rev-vdW-DF2 on r2SCAN+rVV10 geometries gives single Zr atom on defective monolayer h-BN (free-standing, 4-atom vacancy: one B and its three first neighbours) (remark: the same calculation in r2SCAN+rVV10 missed its lab check) a −ΔE_ads at the most stable site, relative to the free atom of 4.14 eV and an energy of the lowest-energy site referenced to the adatom on the pristine sheet of -3.05 eV.
r2SCAN+rVV10 gives Hf single atom on defective free-standing 1H-WS₂ monolayer with a seven-atom vacancy (1 W + its 6 S neighbours) (remark: this method missed its lab check; the empty opening is metastable) a −ΔE_ads at the most stable site, relative to the free atom of 9.41 eV, an ETS (through-sheet penetration, free atom = 0) of -9.15 eV, an energy at the most stable site relative to bulk Hf of -2.73 eV, a ΔETS for passing through the sheet (ref. bulk Hf) of -2.46 eV, an energy of the lowest-energy site referenced to the adatom on the pristine sheet of -7.25 eV and a transition-state energy of through-layer migration, adatom on the pristine layer as reference of -6.98 eV.
r2SCAN+rVV10 gives lone calcium atom on a free-standing one-layer 1H-WS₂ membrane with one missing S atom in the top face (remark: this method missed its lab check) a −ΔE_ads at the most stable site, relative to the free atom of 3.66 eV, an ETS (through-sheet penetration, free atom = 0) of 5.10 eV, an energy at the most stable site relative to bulk Ca of -1.43 eV, a ΔETS for passing through the sheet (ref. bulk Ca) of 7.33 eV, an energy of the lowest-energy site referenced to the adatom on the pristine sheet of -2.45 eV and a transition-state energy of through-layer migration, adatom on the pristine layer as reference of 6.31 eV.
RPBE on r2SCAN+rVV10 geometries predicts that one Mn atom on a free-standing graphene monolayer with a divacancy and 4 substitutional O at its rim (remark: the same calculation in r2SCAN+rVV10 missed its lab check) has a −ΔE_ads at the most stable site, relative to the free atom of 0.38 eV, an ETS (through-sheet penetration, free atom = 0) of 0.38 eV, an energy of the lowest-energy site referenced to the adatom on the pristine sheet of -0.61 eV and a transition-state energy of through-layer migration, adatom on the pristine layer as reference of 0.14 eV.
PBEsol on rescaled r2SCAN geometries gives a pair of Ti atoms, each substituting for Cu, in Cu in #225 (108-site supercell, 2.71 Å apart, on lattice sites 2.53 Å apart, sharing 4 host neighbours, parallel moments) (remark: the same calculation in r2SCAN missed its lab check on indium's pairs in Cu and Ag; the interaction reaches far, so further shells and periodic images may matter) an E_bind (> 0 attractive, < 0 repulsive) of -0.144 eV.
HSE06+rVV10 on r2SCAN+rVV10 geometries predicts that isolated Ni atom on free-standing monolayer 1H-MoS₂ containing a tilt grain boundary of misorientation angle 21.8° made of 5- and 7-membered rings with Mo-Mo homoelemental bonds (remark: the same calculation in r2SCAN+rVV10 missed its lab check) has a −ΔE_ads at the most stable site, relative to the free atom of 4.07 eV, an ETS (through-sheet penetration, free atom = 0) of -3.26 eV, an energy of the lowest-energy site referenced to the adatom on the pristine sheet of -1.77 eV and a transition-state energy of through-layer migration, adatom on the pristine layer as reference of -0.95 eV.
r2SCAN+rVV10 predicts that one Al atom on free-standing monolayer 1H-MoSe2 with one Se vacancy in the upper face (remark: this method missed its lab check) has a −ΔE_ads at the most stable site, relative to the free atom of 3.17 eV, an ETS (through-sheet penetration, free atom = 0) of -0.28 eV, an energy at the most stable site relative to bulk Al of 0.56 eV, a ΔETS for passing through the sheet (ref. bulk Al) of 3.46 eV, an energy of the lowest-energy site referenced to the adatom on the pristine sheet of -1.81 eV and a transition-state energy of through-layer migration, adatom on the pristine layer as reference of 1.09 eV.
r2SCAN+rVV10 predicts that one Na atom on free-standing monolayer 1H-MoS2 with three empty S columns about one ring (remark: this method missed its lab check) has a −ΔE_ads at the most stable site, relative to the free atom of 2.97 eV, an ETS (through-sheet penetration, free atom = 0) of 1.21 eV, an energy at the most stable site relative to bulk Na of -1.84 eV, a ΔETS for passing through the sheet (ref. bulk Na) of 2.35 eV, an energy of the lowest-energy site referenced to the adatom on the pristine sheet of -1.47 eV and a transition-state energy of through-layer migration, adatom on the pristine layer as reference of 2.71 eV.